{"compound": "amorphous InGaZnO4 (cooled at 3 K/ps)", "system": "O atom (bonded to 1 In and 2 Ga; 3.60 Å from the defect) at an O vacancy holding two H (charge 0; as two H on metals; the missing O was bonded to 1 In, 1 Ga and 1 Zn; nearest metals Zn at 2.1 Å, In at 2.1 Å, Zn at 2.7 Å, Ga at 3.0 Å and Ga at 3.1 Å)", "method": "DFT (r2SCAN)", "remark": "not checked against measurements; a learned potential made the glass; with the core hole its sign may differ", "ΔE_B(O 1s, initial state) with respect to the pristine-film O average [eV]": 0.17, "defect-induced initial-state shift in the O 1s binding energy of the same atom [eV]": -0.21}